Simulation summary

monoclinic β polymorph of Ga₂O₃ (C2/m) with Ga-site Ta doping (site fraction 4.17%, dopant density 1.6×10²¹/cm³), ordered array of neutral impurities, 6 nearest-neighbor O, pure host's r2SCAN lattice, local symmetry C_s, spin-orbit coupling neglected; HSE06 on r2SCAN geometries (remark: this method missed its lab check); Drude optical mass parallel to a for the undoped host bands rigidly filled with the same number of conduction electrons 0.482 m_e; conductivity effective mass along b for the undoped host with rigid bands filled to the same electron concentration 0.460 m_e; optical mass m*_opt normal to the ab plane (undoped host, rigid bands, same electron concentration) 0.457 m_e
MgZnO₂ in space group Pmc2₁ doped to 1.3×10²¹ cm⁻³ with In on the Zn sublattice (6.25% of sites), non-SOC calculation, ordered alloy host at its undoped r2SCAN lattice constants, periodic neutral impurity array; DFT-r2SCAN (remark: the same calculation in HSE06 missed its lab check); Drude optical mass parallel to a for the undoped host bands rigidly filled with the same number of conduction electrons 0.496 m_e; conductivity effective mass along b for the undoped host with rigid bands filled to the same electron concentration 0.516 m_e; free-carrier optical mass for light polarised along c (rigid-band host, equal electron concentration) 0.505 m_e
Ce-doped MgZnO₂ (Pmc2₁) with 3.12% of the Mg sites replaced by Ce (6.6×10²⁰ cm⁻³), non-SOC calculation, ordered alloy host at its undoped r2SCAN lattice constants, periodic neutral impurity array; DFT-r2SCAN (remark: the same calculation in HSE06 missed its lab check); Drude optical mass parallel to a for the undoped host bands rigidly filled with the same number of conduction electrons 0.429 m_e; conductivity effective mass along b for the undoped host with rigid bands filled to the same electron concentration 0.448 m_e; free-carrier optical mass for light polarised along c (rigid-band host, equal electron concentration) 0.439 m_e